Computed values

DFT (r2SCAN) gives the Pt(Ni) defect in ZrNiSi [P4/nmm] (1 of 8 replaced) a substitutional energy of -0.44 eV.
DFT (r2SCAN) predicts that the Fe(Ta) defect in M-type YTaO₄ (1 of 4 replaced) has a substitutional energy of 7.88 eV.
DFT (r2SCAN) gives the Cr(Mn) defect in CsLiMnTe₂ [I-4m2] (1 of 5 replaced) (remark: not the ground state) a substitutional energy of 1.07 eV.
DFT (PBEsol) predicts that the Zn(In) defect in Sc₃Pd₂In₃ [P-62m] (1 of 9 replaced) has a substitutional energy of 0.47 eV.